## platinum disulfide (PtS2) [No. 186], at the lattice parameters of PbS2
rev-vdW-DF2 results
electron band mass: 0.35 m_0

## K2ScTlF6 [No. 146]
PBEsol results
electron band mass: 1.06 m_0

## ordered SnCd2Se1.5Te1.5 [No. 8]
GLLB-SC results
electron band mass: 0.40 m_0

## TeAsCl [No. 12]
LAK results
electron band mass: 0.30 m_0

## SbInF6 [No. 148]
LDA results
remark: doubtful: it relaxed to a cell whose proportions differ from the given one's by over 8%
electron band mass: 0.62 m_0

## C14H24Ge2 [No. 12]
LDA results
remark: doubtful
electron band mass: 2.52 m_0

## SrCuTeF [No. 129]
LDA results
electron band mass: 0.33 m_0

## ordered Mo0.5W0.5O3 [No. 99], -2.4% [110] uniaxial strain, lateral dimensions fixed
rev-vdW-DF2 results
remark: doubtful: the gap is so narrow that the bands may be inverted
electron band mass: 0.34 m_0

## WZ gallium arsenide, strained +5.4% in shear between [0001] and [1-100]
PBEsol+D3(BJ) results
electron band mass: 0.04 m_0
measured: unstrained GaAs (zincblende, F-43m): electron mass 0.066 m_e (300 K)

## ScZn2SbO6 [R3]
optB88-vdW results
electron band mass: 0.32 m_0

## AgHg2GaS2Se2 [No. 8]
LMBJ results
electron band mass: 0.18 m_0

## HfSn2S6, nanosheet, biaxially strained in plane by +4.8%
PBEsol results
electron band mass: 1.16 m_0